| Formula | Symmetry | Method | Result |
|---|---|---|---|
| Sr$_7$SnP$_6$ | Ibam | r2SCAN+rVV10 | average QTAIM atomic volume of Sr 22.3 Å³; average QTAIM atomic volume of Sn 22.8 Å³; average QTAIM atomic volume of P 43.2 Å³ |
| La$_2$CdPdO$_6$ | P2$_1$/c | r2SCAN + SOC | valence-band spin-splitting energy 0.00 meV; linear-in-k valence-band spin-splitting parameter 0.00 eV Å; conduction-band spin splitting 0.00 meV; linear spin-splitting coefficient of the conduction band 0.00 eV Å |
| Sc$_2$AlGe$_2$ | C2/m | r2SCAN meta-GGA | intensity reflection coefficient at 450 nm 51 %; intensity reflection coefficient at 550 nm 52 %; intensity reflection coefficient at 633 nm 53 %; intensity reflection coefficient at 650 nm 54 % |
| Ca3Pt7Zn2 | R-3m | r2SCAN meta-GGA | interband contribution to ε$_2$ at 3 eV 11; interband contribution to ε$_2$ at 5 eV 4.9 |
| LaY$_4$Au$_5$ | P4/mmm | r2SCAN meta-GGA | enthalpy of formation -0.90 eV atom⁻¹ |
| ScZrNi$_{10}$ | Pmmm | r2SCAN meta-GGA | number of 3d electrons per scandium atom in filled states 1.9; normalized first moment of the occupied Sc 3d projected density of states about E$_F$ -2.48 eV; number of 4d electrons per zirconium atom in filled states 3.1; normalized first moment of the occupied Zr 4d projected density of states about E$_F$ -2.89 eV; number of 3d electrons per nickel atom in filled states 8.8; normalized first moment of the occupied Ni 3d projected density of states about E$_F$ -2.15 eV |
| Y$_4$AgAl$_3$ | P4/mmm | r2SCAN meta-GGA | resistivity–mean free path product along the worst axis 39.6 ×10⁻¹⁶ Ω m² |
| CaLaCu$_4$Si$_2$ | P-6m2 | r2SCAN meta-GGA | average QTAIM atomic volume of Ca 14.7 Å³; average QTAIM atomic volume of La 23.5 Å³; average QTAIM atomic volume of Cu 16.7 Å³; average QTAIM atomic volume of Si 20.4 Å³ |